BLYP run on tetragonal Al4Cr (space group I4/m) finished: magnetic moment per atom = 0.10 Bohr magnetons per atom
DFT-LDA run on tetragonal Fe2CrCSn (space group P4/mmm) finished: magnetic moment per atom = 0.79 Bohr magnetons per atom
DFT (PBEsol) run on orthorhombic Au5Cr (space group Cmmm), [010] axis strained by -3.6%, remaining dimensions unchanged finished: magnetic moment per atom = 0.69 Bohr magnetons per atom
DFT (r2SCAN) run on FeMoB2 (space group Amm2) finished: magnetic moment per atom = 0.59 Bohr magnetons per atom
DFT-LDA run on Fe2Cu3Ge (space group P63/mmc) finished: magnetic moment per atom = 0.83 Bohr magnetons per atom
DFT (r2SCAN) run on tetragonal NiPd2Fe4Mn (space group P4/mmm) finished: magnetic moment per atom = 2.12 Bohr magnetons per atom
DFT (PBEsol) run on tetragonal Ce2Se2BrCl (space group P-4m2), [001] axis strained by +2%, remaining dimensions unchanged finished: magnetic moment per atom = 0.33 Bohr magnetons per atom
PBEsol+SOC run on Mg2In3MnS8 (space group R-3m) finished: magnetic moment per atom = 0.29 Bohr magnetons per atom
r2SCAN+rVV10 run on monoclinic Mn2TiTe6 (space group C2/m), shear strain of +1.5% between the [010] and [001] directions finished: magnetic moment per atom = 0.67 Bohr magnetons per atom
DFT (PBEsol) run on Co4NiVS8 (space group R3m) finished: magnetic moment per atom = 0.07 Bohr magnetons per atom
hybrid DFT (HSE06) run on trigonal IrBaSiO6 (space group P312), in the BaIrGeO6 lattice finished: magnetic moment per atom = 0.33 Bohr magnetons per atom
TASK run on Fe5Co2 (space group C2/m) finished: magnetic moment per atom = 2.48 Bohr magnetons per atom
DFT (r2SCAN) run on monoclinic NiCoFe2B4 (space group Cm) (remark: doubtful) finished: magnetic moment per atom = 0.26 Bohr magnetons per atom
DFT (r2SCAN) run on Fe5Si (space group P-62m) finished: magnetic moment per atom = 2.13 Bohr magnetons per atom
DFT (PBEsol) run on tetragonal CoFe2Mn (space group I4/mmm) (remark: doubtful) finished: magnetic moment per atom = 0.49 Bohr magnetons per atom
DFT (r2SCAN) run on monoclinic Ni2Pt3Fe4 (space group C2/m) finished: magnetic moment per atom = 1.61 Bohr magnetons per atom